Computed values

At the vdW-DF2 level, a neutral O vacancy (VO) in BaIrGaO6 (P312) (27 atoms per supercell, pure elements as reference) (remark: doubtful: it includes the strain energy of another functional's geometry) shows a formation energy of 1.41 eV.
At the SCAN+rVV10 level, a neutral Sc-on-In antisite (ScIn) in YSc3In2N6 (P-3m1) (36 atoms per supercell, pure elements as reference) (remark: doubtful: it includes the strain energy of another functional's geometry) shows a formation energy of -4.49 eV.
At the r2SCAN meta-GGA level, a neutral Si vacancy (site 1 of 2) in CaZnSi2N4 (I-4) (40-atom cell, from the pure elements) shows a formation energy of 9.85 eV.
At the r2SCAN meta-GGA level, neutral interstitial La (La_{i}) in La2OS2 (Ibam) (30 atoms per supercell, pure elements as reference) shows a formation energy of 2.89 eV.